Simulation summary

| crystal | space group | case | method | remark | result |
|---|---|---|---|---|---|
| amorphous gallium zinc oxide with an atomic Ga:Zn ratio of 5:1 | - | Ga atom (neighbours O at 1.86, 1.89 and 1.95 Å; nearest metal Ga at 3.07 Å; 1.87 Å from the defect) with the most spin in its sphere at an O vacancy (charge +1; the missing O was bonded to 3 Ga; nearest metals Ga at 1.9 Å, Ga at 2.1 Å, Ga at 2.9 Å, Ga at 3.0 Å and Zn at 3.5 Å) | r²SCAN | not checked against measurements; a learned potential made the glass; this method's Ga and In couplings were 30 to 70% too small in two measured radicals; the isotropic part lacks core polarization; this form is never the stable one in HSE06 | isotropic ⁶⁹Ga hyperfine interaction A_iso 2643 MHz; smallest-magnitude principal value of the ⁶⁹Ga hyperfine tensor 2574 MHz; intermediate-magnitude principal value of the ⁶⁹Ga hyperfine tensor 2575 MHz; ⁶⁹Ga hyperfine principal value (largest in magnitude) 2779 MHz |
| gas-phase dissociative electron attachment e⁻ + PMe2(OiPr) → PMe(OiPr)⁻ + CH3 | - | - | PBE0-D3(BJ)//ωB97X-D3(BJ) | not checked against measurements | thermodynamic energy threshold E_thr at 0 K 2.53 eV |
| the reaction (CH3)2NNH2* → CH3N(CH2)NH2* + H* on Rh(111) precovered with 1.3 hfac per nm² | - | 1.57 nm² cell, hfac: hexafluoroacetylacetonate | rev-vdW-DF2 | this method missed its lab check on clean surfaces' barriers; any barrier to entering the layer is left out | TS energy vs. gas-phase reactant -1.52 eV |
| TiAlN2 | I4_1/amd | interstitial Cl (Cl_i), other low-lying configuration, Cl substitutes for a kicked-out N, surrounded by 3 Al, 3 Ti, 5 N, distorted N sublattice, 0.24 Å off nearest ideal N site | r²SCAN | - | minimum Cl-Al distance 2.19 Å; minimum Cl-Ti distance 2.29 Å; minimum Cl-N distance 2.32 Å |
| the reaction Ni(iPr-dad)2(g) + 25 O3(g) → Ni(s) + 12 CO2(g) + 4 HCN(g) + 13 H2(g) + 25 O2(g) + H2O(g) | - | iPr-dad: 1,4-diisopropyl-1,4-diazabutadiene | RPBE//rev-vdW-DF2 | this method missed its lab check, putting depositions too far uphill | reaction energy (electronic) -78.49 eV; ΔrG at 200 °C, pi = 1 bar for every gas -100.23 eV; ΔrG at 300 °C, pi = 1 bar for every gas -104.25 eV; ΔrG at 400 °C, pi = 1 bar for every gas -108.25 eV |
| a-InGaZnO (In:Ga:Zn = 3:2:1) | - | O atom (bonded to 1 In and 2 Ga; 3.45 Å from the defect) at an O vacancy (charge +2; the missing O was bonded to 3 In and 1 Ga; nearest metals In at 2.3 Å, In at 2.4 Å, Ga at 2.4 Å, In at 2.5 Å and Ga at 3.7 Å) | r²SCAN | such values missed their lab check; a learned potential made the glass; the sign means little, as η is near 1 | oxygen-17 quadrupolar coupling C_Q 3.92 MHz; asymmetry ηQ of the quadrupole coupling tensor 0.90 |
| clean Ge(100)-p(2×2) with buckled dimers | - | C atom (in C2H6N; bonded to 3 H and N; one of 2 alike) of reacted Ta(NMe2)5 (split into C8H24N4Ta (on Ge) and C2H6N (on Ge)), coverage = 0.78/nm2 | HSE06 ΔSCF on r²SCAN+rVV10 geometries | not checked against measurements; other products may be lower | ΔBE(C 1s) referenced to C with 3 H neighbors and one N neighbor in gaseous Ta(NMe2)5 -0.77 eV |
| Si3H8* → SiH3SiH2SiH2* + H* on Br-precovered, Si-terminated TaSi2(10-12) (7.9 Br/nm²) | - | cell cross-section 1.53 nm^2 | optB88-vdW//rev-vdW-DF2 | not checked against measurements; the surface itself rearranges; an adsorbed state may be short-lived; it may split as it lands; the layer rearranges into a higher form than its reference, and a lower one may exist; the layer has a lower arrangement that the search missed; may include a further rebuilding of the surface | surface reaction energy ΔE, each adsorbate in its own cell 0.15 eV |
| a-InGaZnO (In:Ga:Zn = 1:1:4) | - | O atom (bonded to 1 Ga and 2 Zn; 3.10 Å from the defect) at an O vacancy (charge 0; the missing O was bonded to 1 In, 1 Ga and 2 Zn; nearest metals Ga at 1.6 Å, Zn at 1.7 Å, In at 2.1 Å, Zn at 2.6 Å and Ga at 3.3 Å) | LAK on r²SCAN geometries | such values missed their lab check; a learned potential made the glass | oxygen-17 quadrupolar coupling C_Q 5.04 MHz |
| reaction Al(C2H5)(EtCp)* → Al(EtCp)* + C2H5* on Al-terminated NiAl(100) | - | - | harmonic transition-state theory on r²SCAN+rVV10//rev-vdW-DF2 | the same calculation in rev-vdW-DF2 missed its lab check on barriers; an adsorbate's ring lies on the surface, and has nearly left its metal; the saddle is mainly another motion than the bond's breaking | log10 of the forward rate constant in s⁻¹ at 200 °C 8.0; log10 of the forward rate constant in s⁻¹ at 300 °C 8.7; log10 of the forward rate constant in s⁻¹ at 400 °C 9.2; log10 kb (s⁻¹ per site, unit coverages) at 300 °C 5.1 |
| diffusion of the interstitial N along the coincidence interface of Al3Sc(111) with Ti-terminated TiN(111) | - | lattices matched 1:4 by surface cells, in-plane rotation 0°, TiN lattice strained to fit by -3.4% and -3.4% | GGA-PBEsol | the same calculation in r2SCAN missed its lab check; an idealized interface | segregation energy referenced to the identical defect in bulk Al3Sc (negative values favor segregation) -1.04 eV |
| C | Fd-3m | interstitial N, charge -1, C2v symmetry, local vibrational mode: the highest of 2, mainly a stretch of C-N | RPBE at r²SCAN's lattice | - | ω_harm 1842 1/cm |
| the reaction Al(acac)I2* → Al(acac)I* + I* on Al-terminated Ni2Al3(10-11) | - | acac: acetylacetonate | harmonic transition-state theory on rev-vdW-DF2 | this method missed its lab check on barriers; no saddle, as the path falls straight to the products | log10 of the forward rate constant in s⁻¹ at 200 °C 12.0; log10 of the forward rate constant in s⁻¹ at 300 °C 12.0; log10 of the forward rate constant in s⁻¹ at 400 °C 12.1; log10 kb (s⁻¹ per site, unit coverages) at 300 °C 6.4; log10 of the reaction probability per incident gas molecule at 300 °C 0.0 |
| intermediate of the gas-phase abstraction MoI4 + CH3 → MoI3 + CH3I | - | quartet, with both the old and the new bonds, off the path | ωB97X-D3(BJ) | - | Mo-I bond length (bond that breaks during the reaction) 2.66 Å; Mo–I Mayer BO (bond cleaved in the reaction) 0.71; d(C–I) for the bond formed by the reaction 2.12 Å; Mayer bond order of the new C–I bond made by the reaction 1.01 |
| otherwise H-terminated Si(110) | - | band of the umbrella of SiH3 bonded to Si (mixed with the umbrella of SiH3 bonded to Ge; one mode per cell) at the reacting site after the step Si2H6(g) → SiH3* + SiH3* (at two bonded surface atoms (bare Si and bare Ge)), supercell cross-section 1.3 nm² | r²SCAN+rVV10 | the product may have lower forms | harmonic vibrational wavenumber ν̃ 876 1/cm; ω_harm (D in place of H) 647 1/cm |
| NH4⁺-assisted cleavage by F⁻ of the Si–O bond in a Si(OH)F2-OSi(OH)3 cluster representing SiO2 in water | - | associative mechanism, 3 additional explicit waters, preformed etchant complex at 1 mol/L | ωB97M-V/C-PCM//B3LYP-D4 | this method missed its lab check | Gibbs free energy of the reactant complex relative to the separated reactants at 25 °C -9.5 kJ mol⁻¹; Gibbs free energy of the first transition state (Si-F bond formation) relative to the separated reactants at 25 °C 14.2 kJ mol⁻¹; free-energy difference at 25 °C (first intermediate, an adduct, minus separated reactants) -29.1 kJ mol⁻¹; ΔG_TS2 relative to the free reactants (Si-O bond forming, T = 25 °C) 10.5 kJ mol⁻¹; Gibbs free energy of the second intermediate (adduct) relative to the separated reactants at 25 °C -0.5 kJ mol⁻¹; TS3 Gibbs energy vs. free reactants (3 H transfers, 25 °C) 45.3 kJ mol⁻¹ |
| HfO2 | Pca21 | C on O's site next to C on O's site, charge -1, at a 4-fold site of O, C1 symmetry, local vibrational mode: the 2nd highest of 2, an asymmetric Hf-C-Hf stretch | PBEsol at r²SCAN's lattice | its lab check passed, but had no case like this; may lie within the host's longitudinal optical band | ω_harm 802 1/cm |
| cubic zinc sulphide | - | vacancy–Na complex (v_Zn–Na_Zn), defect charge of -1 | r²SCAN | - | Bader atomic charge at a single S site (distance to defect centre: 2.2 Å) -0.55 e; average net Bader charge of 4 sulfur atoms at a distance of 2.9 Å from the defect centre -0.97 e; average net Bader charge of 2 zinc atoms at a distance of 3.3 Å from the defect centre 0.90 e; Bader atomic charge at a single S site (distance to defect centre: 3.6 Å) -0.47 e; Bader atomic charge at a single S site (distance to defect centre: 3.8 Å) -0.96 e; Bader atomic charge at a single S site (distance to defect centre: 3.9 Å) -0.92 e |
| Au (gold) | Fm-3m | C interstitial at the (111) coherent twin boundary, most favorable bulk site taken as the zero of energy | r²SCAN (VASP) | not checked against measurements | site energy ΔE for 6-fold Au coordination, 1.1 Å from the central plane of the planar defect -0.031 eV; site energy ΔE for 4-fold Au coordination, 1.8 Å from the central plane of the planar defect -0.081 eV; site energy ΔE for 4-fold Au coordination, 3.0 Å from the central plane of the planar defect -0.036 eV; site energy ΔE for 4-fold Au coordination, 4.2 Å from the central plane of the planar defect -0.004 eV; site energy ΔE for 6-fold Au coordination, 6.0 Å from the central plane of the planar defect 0.214 eV |
| F⁻-mediated Si–Si scission of Si(OH)3-Si(SiH3)2GeH3 (a cluster representing SiGe) in aqueous medium | - | 1 M etchant, 3 more waters treated explicitly, associative channel | PBE0-D3(BJ)/SMD//B3LYP-D4 | this method missed its lab check | product-complex free energy at 25 °C, referenced to the free reactants -51.6 kJ mol⁻¹ |
| theta-aluminum oxide | - | H–F complex (H_i–F_O), charge +1, spin 1/2, on the O site with 3 Al at a mean 1.83 Å, about C1 symmetry, nucleus: Al with 3 O at 1.73 to 1.77 Å, 1 F at 1.86 Å and 1 H at 1.98 Å, 1.98 Å from the atom with the most spin | HSE | this charge is never the stable one; the isotropic part lacks core polarization | principal ²⁷Al hyperfine coupling of smallest magnitude 42.2 MHz; intermediate-magnitude principal value of the ²⁷Al hyperfine tensor 42.8 MHz; ²⁷Al principal hyperfine constant Aii (largest in magnitude) 74.5 MHz |
| polar orthorhombic (Pca21) HfO2 with Ba on 3.12% of the cation sites and Ta on 6.25% of the cation sites | - | stress-free, one quasi-random Hf29Ta2BaO64 cell, lowest unconstrained path found for polarization reversal in 32 formula units | DFT-LDA | not checked against measurements | ΔEsw (switching barrier) 51.0 meV per formula unit |
| CaO (quicklime) | Fm-3m | tensile loading in the [100] direction, uniaxial stress state | r²SCAN | past the first instability in r2SCAN | effective elastic modulus of the slowest sound wave at tensile strain ε = 10% 35.4 GPa; effective elastic modulus of the slowest sound wave at tensile strain ε = 15% 13.2 GPa |
| undercoordinated C site (one dangling bond, three bonds to Si) occupied by Al instead of C near the interface of SiO2 on {0001}-oriented 4H-SiC | - | 0.9 Å into the 4H-SiC from its (000-1) carbon-face interface with SiO2 (interface 2) | TASK | one site in one model; one charge is only metastable; includes a wider rearrangement of the stack; its depth differs with its charge; the same calculation in HSE06 missed its lab check | defect level (+4/+3) above EV of 4H-SiC -0.04 eV |
| amorphous In-Ga-Zn oxide (In:Ga:Zn = 2:1:3) | - | Ga atom (bonded to 4 O; 3.95 Å from the defect) at an O vacancy holding one H (charge -1; as H on metal; the missing O was bonded to 1 In and 3 Zn; nearest metals Zn at 2.0 Å, Zn at 2.2 Å, In at 2.2 Å, Zn at 2.4 Å and Zn at 3.2 Å) | r²SCAN | not checked against measurements; a learned potential made the glass; it may ionize in a larger cell; metals trap two of the electrons, and in HSE06 such forms are almost never as stable as charge +1; without the cell's charged background, about 0.2 eV higher per unit of positive charge; with the core hole its sign may differ | initial-state Ga 1s core-level binding energy shift relative to the Ga average in the defect-free film 0.32 eV; Ga 1s BE shift (initial state only, same atom, defective minus pristine) 0.20 eV |
| amorphous In-Ga-Zn oxide (In:Ga:Zn = 1:4:1) | - | Ga atom (bonded to 4 O; 3.98 Å from the defect) at interstitial H (charge -1; as H on metal; nearest metals Zn at 1.6 Å, Ga at 1.8 Å, Ga at 2.4 Å, Ga at 2.8 Å and Ga at 2.9 Å) | r²SCAN | not checked against measurements; a learned potential made the glass; usually not the lowest form at this charge; includes a lasting rearrangement of the glass; without the cell's charged background, about 0.2 eV higher per unit of positive charge; with the core hole its sign may differ | initial-state Ga 1s core-level binding energy shift relative to the Ga average in the defect-free film -0.10 eV; Ga 1s BE shift (initial state only, same atom, defective minus pristine) -0.17 eV |
| monoclinic zirconium dioxide | - | Ta–Ca complex (Ta_Zr–Ca_Zr), charge -2, spin 1/2, about C1 symmetry, nucleus: Zr with 7 O at 2.06 to 2.27 Å, 3.43 Å from the atom with the most spin | r²SCAN on HSE06 geometries | not checked against measurements | quadrupole interaction constant eQV_zz/h for zirconium-91 -23.1 MHz |
| short-circuited metal-ferroelectric-metal capacitor with (001)-oriented Pca21 Hf0.5Zr0.5O2 and RuAl(110) electrodes | - | 8 cation planes thick, ordered alloy, CsCl-type RuAl strained to fit the film, abrupt single-domain model, polarization counted from cubic fluorite, with 1/2 H added for each outermost cation at its top interface, at the top electrode | PBEsol with a finer k-mesh on r²SCAN+rVV10 geometries | the same calculation in r2SCAN+rVV10 missed its lab check; includes any change in the interface's bonding | ΔφBn on switching P from pointing toward the electrode to pointing away from it -0.41 eV |
| substitutional Ru at the Cu site of the coincident-site heterointerface between Al-terminated θ-phase CuAl2(001) and a two-layer graphene stack | - | 1 solute per 1.08 nm², 3:20 surface-cell coincidence, twist 15°, graphene strain 3.5% and -0.4% | RPBE+D4 | the same calculation in r2SCAN missed its lab check; an idealized interface, with no sites tried inside the graphene; its dispersion energy is unsure; its electronic state is unsure | change in Griffith work of interfacial separation per solute atom (Rice-Wang, negative if embrittling), solute on the CuAl2 fracture surface 0.02 eV |
| wurtzite aluminum nitride | P6_3mc | Zr–S complex (Zr_Al–S_N), charge 0, spin 1, about C3v symmetry, nucleus: S with 3 Al at 2.19 Å and 1 Zr at 2.43 Å, part of the defect, 2.43 Å from the atom with the most spin | HSE | the isotropic part lacks core polarization | ³³S hfcc a_iso -11.2 MHz; dipolar part T of the ³³S hyperfine tensor (A∥ = A_iso + 2T) -0.58 MHz |
| vacancy-compensated Zr-doped AlN in the layered hexagonal phase, kept flat, with 6.25% Zr and 2.08% vacancies per cation site | - | in-plane lattice fixed to that of wurtzite (0001) at +3% biaxial strain, one Al44Zr3N48 special quasirandom structure | r²SCAN+rVV10 | - | Q_Bader(Al), mean 2.53 e; Q_Bader(Zr), mean 2.33 e; Q_Bader(N), mean -2.46 e |
| Si dangling bond (backed by two Si and one O) with added H near the interface of SiO2 on Si0.75Ge0.25(001) strained to Si | - | in the Si0.75Ge0.25, 0.8 Å away from interface 2 | HSE | one site in one model; a lower structure may be missing; this method missed its lab check | energy change upon passivation, with atoms supplied by or released as H2 molecules and the Fermi energy at the center of the Si0.75Ge0.25 bandgap (negative when exothermic) -1.06 eV |